Calculated properties

Q: What does HSE give for NaLaC₂O₆ [Pmc2₁, No. 26]?
A: The calculated direct band gap is 6.72 eV and the calculated band gap including spin-orbit coupling is 6.62 eV.

Q: What does r²SCAN give for LaRh4Bi [F-43m]?
A: The ε2 at 0.5 eV excluding the intraband (Drude) term is 130, the ε2 at 0.75 eV excluding the intraband (Drude) term is 89, the ε2 at 1 eV excluding the intraband (Drude) term is 58, the ε2 at 1.25 eV excluding the intraband (Drude) term is 56, the ε2 at 1.5 eV excluding the intraband (Drude) term is 48 and the ε2 at 2 eV excluding the intraband (Drude) term is 26.

Q: What does r²SCAN give for Ru₃W [Imm2, No. 44]?
A: The ε2 at 3 eV excluding the intraband (Drude) term is 30 and the ε2 at 5 eV excluding the intraband (Drude) term is 13.

Task: estimate the r²SCAN result for Ta₂Ca₃O₈ [Cmce, No. 64].
Answer: band-gap shift per unit pressure 39.3 meV/GPa, calculated bandgap volume deformation potential αV -3.39 eV, calculated derivative of the smallest direct gap with respect to ln V -3.39 eV and bulk modulus 86.4 GPa

Q: What does r²SCAN give for PtSrGeO₆ [P-31c, No. 163]?
A: The energy above the convex hull is 89 meV/atom, the E_coh is 4.68 eV/atom, the ρ_calc is 6.15 g cm⁻³ and the formation energy with SOC is -1.537 eV/atom.

Q: What does r²SCAN shifted to the HSE06 gap give for CuGdOSe [P4/nmm, No. 129]?
A: The calculated optical absorption onset relative to Eg is 0.05 eV, the photon energy at which the direct absorption coefficient reaches 10 μm⁻¹ is 3.14 eV, the α at 589 nm (direct transitions only) is 0.00 per μm and the photovoltaic efficiency limit of a 0.5 μm film from direct optical transitions is 11.9 %.

Task: estimate the r²SCAN+rVV10 result for Bi₂Y₄AsS [P2/m, No. 10].
Answer: Drude plasma frequency 3.42 eV, root mean square (RMS) electron velocity on the Fermi surface 6.68 ×10⁵ m/s, bulk resistivity × electron mean free path 28.3 ×10⁻¹⁶ Ω m², ħω_p,min 3.18 eV, largest intraband plasma frequency 3.57 eV and ρ0λ along the best axis 26.4 ×10⁻¹⁶ Ω m²

Q: What does r²SCAN+U give for Fe₂CsP₅O₁₆ [Pc, No. 7]?
A: The elastic stiffness C11 is 92.8 GPa, the elastic stiffness C12 is 30.4 GPa, the elastic stiffness C13 is 28.1 GPa, the elastic stiffness C22 is 111 GPa, the elastic stiffness C23 is 23.8 GPa and the elastic stiffness C33 is 105 GPa.

Task: estimate the r²SCAN result for Sn₄Zn₃RhBa₂ [P-4m2, No. 115].
Answer: Rh–Sn nearest-neighbor distance 2.70 Å, Zn–Sn nearest-neighbor distance 2.70 Å and Ba–Rh nearest-neighbor distance 3.56 Å

Q: What does r²SCAN+rVV10 give for UKSe₂Cl [P2₁/m, No. 11]?
A: The occupation n_3p per K atom is 6.0, the normalized first moment of the occupied K 3p projected density of states about EF is -14.15 eV, the occupation n_6d per U atom is 2.3, the occupation n_5f per U atom is 2.8, the normalized first moment of the occupied U 5f projected density of states about EF is -1.23 eV and the occupation n_4p per Se atom is 4.5.

Q: What does r²SCAN give for Ti₃P [P4₂/n, No. 86]?
A: The Bader partial charge averaged over Ti sites is 0.74 e and the Bader partial charge averaged over P sites is -2.22 e.

Q: What does r²SCAN give for Ni₅ZrSi₂ [Immm, No. 71]?
A: The bulk resistivity times mean free path along the axis where the product is largest is 23.6 ×10⁻¹⁶ Ω m².

Task: estimate the r²SCAN result for Pt₄MgY [F-43m, No. 216].
Answer: Bader partial charge averaged over Y sites 1.81 e, Bader partial charge averaged over Mg sites 1.58 e and Bader partial charge averaged over Pt sites -0.85 e

Task: estimate the r²SCAN shifted to the HSE06 gap result for PuBa₃O₆ [P2₁/c, No. 14].
Answer: refractive index at 589 nm for light polarized at 52° to a 2.02, index of refraction at 589 nm for light polarized 17° from the c-axis 2.04 and index of refraction along b at a wavelength of 589 nm 2.05

Task: estimate the r²SCAN+U result for V₅MgO₁₀ [P1, No. 1].
Answer: DOS effective mass md* of the conduction band 5.9 m_0, effective density of states for electrons at T = 300 K 3.6e+20 cm^-3, energy offset of the next same-spin conduction band 0.07 eV, separation between the spin-up and spin-down conduction band minima 0.73 eV, hole effective mass 4.4 m_0 and valence-band density-of-states effective mass 3.4 m_0

Task: estimate the HSE result for CrBiCl₆ [C2, No. 5].
Answer: calculated direct band gap 3.53 eV and calculated band gap including spin-orbit coupling 3.40 eV